Compound; Space group; Theory; Mean atomic volume [A^3/atom]
Bi3S6Sc; R-3; r2SCAN+rVV10; 26.0